{"formula": "ZrGeO4", "sg": "Pmmm", "xc": "r2SCAN", "average electron effective mass [m_e]": 0.31}